First-principles data

formula; case; theory; remark; result
pristine Si(001)(2×1); band of the wag of SiH2 bonded to Cl and Si (one mode per cell) at the reacting site after the step SiH3Cl(g) → SiH2Cl* + H* (at the two atoms of one dimer (bare Si and bare Si)), supercell cross-section 2.4 nm²; GGA-PBEsol; "not checked against measurements; the product may have lower forms"; IR intensity per cell with the field normal to the surface 46 km/mol
α-cristobalite SiO2(101) surface with 4.9 single silanol groups per nm²; "band of the Si-O stretch of OH bonded to Si (mixed with the motion of the slab's own bonds; one mode per cell) at the reacting site after the step Mo(CO)6 → Mo(CO)5* + CO, supercell cross-section 1.6 nm²"; GGA-PBEsol; "not checked against measurements; the product may have lower forms; rough, from few k-points"; IR band intensity per simulation cell (sum over both field directions parallel to the surface) 38 km/mol
β-Si3N4(0001) with 6.0 NH2 and 6.0 NH per nm²; "band of the wag of CH2 bonded to C and Si (mixed with the rock of CH3 bonded to C; one mode per cell) at the reacting site after the step N-H* + Si(nPr)Cl3 → N-Si(nPr)Cl2* + HCl, 1.5 nm² cell"; GGA-PBEsol; "not checked against measurements; the product may have lower forms; rough, from few k-points"; IR band intensity per simulation cell (sum over both field directions parallel to the surface) 16 km/mol